DFT results

compound & space group & case & theory & remark & hole conductivity effective mass (directional harmonic mean) [m_0] \\
\hline
W2Se3Te & C2/m & sheet, 1 layer & PBE+D3(BJ) & - & 0.475 \\
GeSn4SiN8 & Pm & - & PBEsol & doubtful & 6.307 \\